At the HSE06-D3//r2SCAN+rVV10 level, SiMe3(NMe2) adsorbed on amorphous SiO2 with 4.1 Si-CH3 per nm² (intact molecule, surface coverage 0.69 nm^-2) (remark: not checked against measurements; one small patch, and a learned potential made the glass) shows an adsorption energy, defined as E(adsorbate/surface) − E(surface) − E(free adsorbate) of -0.72 eV.